O$_{10}$Sc$_{2}$Se$_{2}$Te in P2$_{1}$/c
functional: r2SCAN
scandium phonon band centre: 271 1/cm
tellurium phonon band centre: 191 1/cm
selenium phonon band centre: 299 1/cm
oxygen phonon band centre: 436 1/cm

Mg$_{5}$Sb$_{4}$Sr in P$\bar{3}$m1
functional: HSE06+SOC
intrinsic conductivity per unit relaxation time (σ/τ) at T = 600 K: 0.0076 ×10¹⁸ per Ω m s
intrinsic conductivity per unit relaxation time (σ/τ) at T = 900 K: 0.13 ×10¹⁸ per Ω m s